Calculated properties

[DFT (r2SCAN)] orthorhombic BaCaCdAsBi (#36), (100) surface plane, 4.6 Å film: CBM depth below vacuum = 1.9 eV
[DFT (r2SCAN)] tetragonal CaScSe2 (#129): near-Fermi-level density of states (DOS, window half-width ≈ 0.2 eV) = 0.353 states/eV per atom